{"formula": "K₂O₆RuTi", "sg": "Fm3̄m", "case": "Bᵢ⁰ center, 40-atom cell, from the pure elements", "xc": "r2SCAN", "remark": "doubtful", "E_form [eV]": -3.41}
{"formula": "BiHf₆Pt", "sg": "Pm3̄", "case": "V_Bi⁰ center, 32-atom cell, from the pure elements", "xc": "HSE06", "remark": "doubtful: it includes the strain energy of another functional's geometry", "E_form [eV]": 3.84}